We ran r2SCAN+rVV10 on Fm-3m Li3Sb(110) on Pm-3m BaSnO3(110), fit 2 and found that its interfacial work of separation is 1.54 J m⁻², its smallest cross-interface atomic separation is 1.84 Å and its interface dipole is 0.150 eV.

We ran r2SCAN+rVV10 with HSE06 band edges on P-3m1 CaZn2P2(0001) on F-43m GaAs(111)A, fit 2 and found that its valence band discontinuity ΔE<sub>v</sub> (positive if higher in CaZn<sub>2</sub>P<sub>2</sub>) is -0.150 eV and its conduction band discontinuity ΔE<sub>c</sub> (positive if higher in CaZn<sub>2</sub>P<sub>2</sub>) is 0.0409 eV.

We ran r2SCAN on trigonal Au<sub>3</sub>In<sub>2</sub> in P-3m1 and found that its work of adhesion W<sub>ad</sub> on Zn(0001) (r2SCAN) is 0.81 J m⁻², its γ<sub>int</sub> with Zn(0001) (r2SCAN) is 0.22 J m⁻² and its adhesion-to-cohesion ratio for contact with zinc (0001) at the r²SCAN level is 1.039.

We ran r2SCAN+rVV10 on fcc Ag(100)/tetragonal Ba<sub>4</sub>As<sub>2</sub>O(001) (remark: this method failed a lab check: work of separation) and found that its interfacial work of separation is 0.825 J m⁻².